Crystal  System  Method  Remark  Result
monoclinic hafnia  (Cu(i) + In(Hf)) complex, charge -1, spin 1/2, about C1 symmetry, nucleus: O with 4 Hf at 2.09 to 2.30 Å and 1 Cu at 2.27 Å, 2.27 Å from the atom with the most spin  DFT-HSE06  this charge is never the stable one  isotropic ¹⁷O hyperfine coupling a -47.8 MHz; axial ¹⁷O hyperfine coupling b (A∥ = a + 2b) -9.73 MHz; quadrupole coupling eQVzz/h of ¹⁷O 1.10 MHz; field-gradient asymmetry η 0.26; net spin on the atom (in its Voronoi cell) 0.072 electrons; net s spin on the atom (in its PAW sphere) 0.005 electrons
reaction Rh(EtCp)(CO)2(g) → Rh(s) + cyclo[C(CHCH3)CHCHCHCH](g) + 2 CO(g) + 1/2 H2(g)  -  r²SCAN+rVV10//rev-vdW-DF2  this method missed its lab check, putting depositions too far uphill  electronic reaction energy 2.80 eV; reaction free energy with each gas at 1 bar (200 °C) 0.80 eV; reaction free energy with each gas at 1 bar (300 °C) 0.44 eV; reaction free energy with each gas at 1 bar (400 °C) 0.08 eV
initially bare W(110), then modified (added O: 3.5 per nm²)  recoil ejection of WO from the surface, kick along the outward normal to the group WO as a whole with ligands that it shared with its neighbours, which has 10 W-W and 2 O-W bonds to the surface and whose W lies 1.15 Å below the highest atom, 0.85 nm² cell at 0 K, one trajectory after a recoil of 11.77 eV  r²SCAN molecular dynamics  -  gain in potential energy (at 16.03 fs) 1.47 eV; gain in potential energy (at 33.18 fs) 3.33 eV; gain in potential energy (at 54.18 fs) 4.99 eV; gain in potential energy (at 78.18 fs) 7.07 eV; gain in potential energy (at 105.16 fs) 8.20 eV; gain in potential energy (at 141.16 fs) 9.74 eV
bare, unpassivated (0001) surface of the α polymorph of Al2O3  Si atom (bonded to 3 H, and to O of the surface) of intact adsorbed SiH3Cl, adsorbate coverage of 0.73 per nm²  HSE06 ΔSCF on r²SCAN+rVV10 geometries  not checked against measurements; partly dissociated, with a bond stretched by over 18%; at best metastable, as a reacted form is lower; a bond of the surface opens  core-level Si 2p3/2 binding-energy shift (relative to Si bonded to 3 H and Cl in gaseous SiH3Cl) -0.46 eV
hydroxylated β-Ga2O3(010), with 5.8 terminal OH and 5.8 bridging OH per nm²  reaction O-H* + Sn(OMe)4 → O-Sn(OMe)3* + MeOH (first ligand exchange), 1.37 nm² cell  RPBE//r²SCAN+rVV10  not checked against measurements; other bonds change too  adsorption energy before reaction (negative if bound) -0.47 eV
amorphous In-Zn oxide (In:Zn = 1:2)  O atom (neighbours Zn at 1.93 Å (which has 4 O), Zn at 1.96 Å (4 O), In at 2.16 Å (6 O), Zn at 2.28 Å (5 O); 3.98 Å from the defect) at an O vacancy (charge 0; the missing O was bonded to 1 In and 3 Zn; nearest metals Zn at 1.5 Å, Zn at 1.7 Å, Zn at 1.8 Å, In at 2.8 Å and In at 2.9 Å), 1 eV broadening, energy scale calibrated to ZnO's measured peak  LAK with a full core hole on r²SCAN geometries  not checked against measurements; a learned potential made the glass  peak cross-section of the O K-edge absorption (the only peak) 0.98 Mb
(101) surface of α-cristobalite SiO2 with 4.9 Q³ silanols/nm²  band of the C-H stretch of CH bonded to two C and Ru (5 modes per cell) at the reacting site before the step O-Ru(C5H5)* + HCOOH → O-Ru(O2CH)* + CpH (earlier: RuCp2 binds at O-H and loses Cp as CpH), slab model with a cell area of 1.6 nm²  r²SCAN+rVV10  such values missed their lab check in r2SCAN+rVV10  harmonic wavenumber (intensity-weighted mean) 3210 cm-1; anharmonic wavenumber (Morse estimate) 3084 cm-1; harmonic wavenumber with D in place of H 2379 cm-1
O-substituted N dangling bond with two Si back-bonds near the Si3N4/polar Al0.25Ga0.75N interfaces  1.8 Å into amorphous Si3N4 from interface 2 (N face, (000-1), of Al0.25Ga0.75N)  DFT-HSE06  one site in one model; one charge is only metastable; a nearby site is lower; a lower state of another sort isn't counted; this method missed its lab check  transition level above valence band of Al0.25Ga0.75N (0/-1) 5.08 eV